Calculated properties

Compound; System; Method; Remark; Lowest single-hop barrier for proton transfer to another O, charge +1 [eV]
hydrogen interstitial (H_i) in a-InGaZnO4 quenched at a rate of 3 K/ps; mean over 3 sites with 1 In + 1 Ga + 1 Zn around the hydroxyl's O; HSE06 hybrid DFT; "a learned potential made the glass; not checked against measurements"; 0.71